Q: What does LDA on r2SCAN geometries give for the γ-line for a rigid shift of 1/2[1-10] on the (111) plane of cubic aluminum arsenide (AlAs) in F-43m (in the shuffle set, with 10×10²⁰ free holes per cm³) (remark: not checked against measurements)?
A: The unstable stacking fault energy (relaxed only along the normal) is 982 mJ/m².

Q: What does PBEsol on r2SCAN geometries give for slip by 1/2[1-11] on (110) in RuAl in Pm-3m (under 3% compressive strain along the plane's normal, counting the work against that constant stress) (remark: not checked against measurements)?
A: The unstable stacking fault energy (relaxed only along the normal) is 1330 mJ/m² and the fault energy after the whole slip (relaxed only along the normal) is 908 mJ/m².

Task: estimate the r²SCAN result for the γ-line for a rigid shift of 1/2[1-10] on the (111) plane of cubic Si in Fd-3m (in the shuffle set, with 2×10²⁰ free electrons per cm³) (remark: not checked against measurements).
Answer: unstable stacking fault energy (also relaxed sideways) 1707 mJ/m² and fraction of the slip at the energy's maximum (also relaxed sideways) 0.5

Task: estimate the HSE06 on r2SCAN geometries result for the γ-line for a rigid shift of 1/3[1-100] on the (0001) plane of hexagonal zinc oxide (ZnO) in P6<sub>3</sub>mc (in the glide set, with 10×10²⁰ free electrons per cm³) (remark: not checked against measurements).
Answer: unstable stacking fault energy (relaxed only along the normal) 1002 mJ/m² and fault energy after the whole slip (relaxed only along the normal) 71.6 mJ/m²

Q: What does r²SCAN give for the γ-line for a rigid shift of 1/2[110] on the (001) plane of cubic beryllium selenide (BeSe) in F-43m (between atomic planes 1.29 Å apart) (remark: not checked against measurements)?
A: The unstable stacking fault energy (relaxed only along the normal) is 2859 mJ/m², the fraction of the slip at the energy's maximum (relaxed only along the normal) is 0.5 and the greatest restoring stress (relaxed only along the normal) is 25.90 GPa.

Task: estimate the RPBE on r2SCAN geometries result for slip by 1/3[2-1-10] on (0001) in Re in P63/mmc (remark: not checked against measurements).
Answer: unstable stacking fault energy (also relaxed sideways) 653 mJ/m²

Task: estimate the HSE06 on r2SCAN geometries result for the γ-line for a rigid shift of 1/3[2-1-10] on the (0001) plane of hexagonal SiC in P6<sub>3</sub>mc (4H polytype, in the shuffle set, under 3% compressive strain along the plane's normal, counting the work against that constant stress) (remark: not checked against measurements).
Answer: unstable stacking fault energy (also relaxed sideways) 4160 mJ/m²

Task: estimate the PBEsol on r2SCAN geometries result for the γ-line for a rigid shift of 1/2[1-10] on the (111) plane of cubic titanium nitride (TiN) in Fm-3m (remark: not checked against measurements).
Answer: unstable stacking fault energy (also relaxed sideways) 1669 mJ/m²

Task: estimate the LDA on r2SCAN geometries result for slip along [001] on the (110) plane of cubic Ir-Al compound IrAl in Pm-3m (remark: not checked against measurements).
Answer: unstable stacking fault energy (relaxed only along the normal) 1866 mJ/m²

Q: What does PBEsol on r2SCAN geometries give for the γ-line for a rigid shift of 1/2[1-10] on the (111) plane of cubic Ni-Ga compound Ni<sub>3</sub>Ga in Pm-3m (between atomic planes 2.04 Å apart) (remark: not checked against measurements)?
A: The unstable stacking fault energy (also relaxed sideways) is 441 mJ/m².

Task: estimate the PBEsol on r2SCAN geometries result for the γ-line for a rigid shift of 1/2[1-10] on the (111) plane of cubic indium arsenide (InAs) in F-43m (in the shuffle set, with 10×10²⁰ free holes per cm³) (remark: not checked against measurements).
Answer: unstable stacking fault energy (also relaxed sideways) 637 mJ/m²

Task: estimate the HSE06 on r2SCAN geometries result for slip by 1/2[1-10] on (111) in GaSb in F-43m (in the shuffle set, under 3% compressive strain along the plane's normal, counting the work against that constant stress) (remark: not checked against measurements; the cell has little or no gap).
Answer: unstable stacking fault energy (relaxed only along the normal) 1103 mJ/m²

Task: estimate the LDA on r2SCAN geometries result for the γ-line for a rigid shift of 1/6[11-2] on the (111) plane of cubic Pd in Fm-3m (under 3% compressive strain along the plane's normal, counting the work against that constant stress) (remark: not checked against measurements).
Answer: unstable stacking fault energy (relaxed only along the normal) 350 mJ/m² and fault energy after the whole slip (relaxed only along the normal) 222 mJ/m²

Task: estimate the r²SCAN result for the γ-line for a rigid shift of 1/3[1-100] on the (0001) plane of hexagonal indium nitride (InN) in P6<sub>3</sub>mc (in the glide set) (remark: not checked against measurements).
Answer: unstable stacking fault energy (relaxed only along the normal) 1454 mJ/m², fraction of the slip at the energy's maximum (relaxed only along the normal) 0.5, greatest restoring stress (relaxed only along the normal) 22.69 GPa and fault energy after the whole slip (relaxed only along the normal) 85.6 mJ/m²

Task: estimate the r²SCAN result for the γ-line for a rigid shift of 1/2[1-10] on the (111) plane of cubic zinc sulfide (ZnS) in F-43m (in the shuffle set, with 2×10²⁰ free electrons per cm³) (remark: not checked against measurements).
Answer: unstable stacking fault energy (relaxed only along the normal) 963 mJ/m², fraction of the slip at the energy's maximum (relaxed only along the normal) 0.5 and greatest restoring stress (relaxed only along the normal) 8.46 GPa

Q: What does PBEsol on r2SCAN geometries give for the γ-line for a rigid shift of 1/2[1-10] on the (111) plane of cubic BAs in F-43m (in the glide set) (remark: not checked against measurements)?
A: The unstable stacking fault energy (relaxed only along the normal) is 5990 mJ/m².